Simulation summary

| crystal | system | theory | remark | result |
|---|---|---|---|---|
| cubic indium(III) oxide | Ga–O defect pair (Ga(In)–Oᵢ), charge 0, on the In site with 6 O at 2.13 to 2.23 Å, atom: O with 1 O at 1.49 Å, 1 Ga at 1.91 Å and 1 In at 2.27 Å, part of the defect | PBEsol ΔSCF on r2SCAN geometries | such values missed their lab check | change in oxygen 1s binding energy from its perfect-crystal value 1.64 eV |
| aqueous reaction H3PO4 + [SiF3(OB(OH)3)]⁻ → SiF3(OP(O)(OH)2) + [B(OH)4]⁻ | undissociated molecules at 1 mol/L in pure water, no explicit solvent | DLPNO-CCSD(T)/CBS//B3LYP-D4 plus ωB97M-V/SMD solvation | checked against only a few measurements | change in Gibbs energy on reaction at 25 °C 49.9 kJ mol⁻¹ |
| the reaction SiHF* → SiF* + H* on Si-terminated TaSi2(10-12) | - | optB88-vdW//rev-vdW-DF2 | not checked against measurements; the surface itself rearranges | reaction energy relative to isolated adsorbed species, without coadsorbate interactions -0.07 eV |
| diamond (carbon) | substitutional F, charge +2, spin 1/2, about C3v symmetry, nucleus: C with 3 C at 1.47 to 1.48 Å, with the most spin, mean of 3 alike | DD-PBE0 on HSE06 geometries | - | isotropic HFCC for ¹³C 43.1 MHz; axial component b of the carbon-13 hyperfine tensor (A∥ = a + 2b) 29.0 MHz; integrated spin magnetization in the atom's Voronoi volume 0.241 electrons |
| amorphous HfO2 with 6.7 OH per nm² | MoO2Cl2 adsorbed on a full inhibitor layer of acetic acid (bound by AcOH + OH* → C2H3O2* + H2O; 6.7 per nm²), 1.19 nm² cell | r2SCAN+rVV10 | one patch of a glass that a learned potential made | minimum interatomic distance between Mo of the adsorbed molecule and O of the inhibitor layer 2.16 Å; Mo height of the precursor above the pristine layer's top heavy atom 0.4 Å; total Bader charge of the adsorbed molecule -0.16 e |
| bare amorphous Al₂O₃ substrate | surface Al atom (bonded to 3 O, and to Cl of the adsorbate; 0.1 Å below the adsorbate-free surface's top heavy atom) beside reacted HCl (split into Cl (on Al) and H (on O)), coverage 0.90 per nm² | r2SCAN ΔSCF on r2SCAN+rVV10 geometries | its lab check passed, but had no case like this; one small patch, and a learned potential made the glass; its calibration, in a metal, may not carry over; other products may be lower | Al 2p3/2 binding energy (referenced to the vacuum level of the adsorbate-free surface, calibrated to one measured line) 79.94 eV |
| CH₂CCC* → CH₂C* + C2* on Ni/Si-terminated NiSi(111) with 13.0 Si/nm² preadsorbed | 1.16 nm² cell | rev-vdW-DF2 | - | breaking C–C bond length in the transition state 2.14 Å; imaginary frequency of the transition state (magnitude, rigid slab) 296 cm-1; Bader charge on the adsorbate in the transition state (net) -3.25 e; ZPE difference between transition state and initial state -0.10 eV |
| gas-phase EI fragmentation of (GaBr₃)2 giving [GaBr₃]⁺ + GaBr₃ + 2e⁻ | - | B2GP-PLYP-D3(BJ)//ωB97X-D3(BJ) | not checked against measurements | thermochemical onset at 0 K 11.40 eV |